Calculations on Al1 N3 Sc1 Y1 (Imm2) with DFT-r2SCAN (remark: doubtful) yield a conduction-band effective mass of 0.33 mₑ.
Calculations on Cl1 N1 Zr1 (R-3m) (-1.5% isotropic strain within the (0001) plane) with DFT (LDA) yield a conduction-band effective mass of 0.82 mₑ.
With SCAN, we obtain for Cs2 F6 Si1 (Fm-3m) a conduction-band effective mass of 0.51 mₑ.
Calculations on Be2 Li2 S1 Si1 (P4mm) with DFT (LDA) (remark: doubtful) yield a conduction-band effective mass of 2.40 mₑ.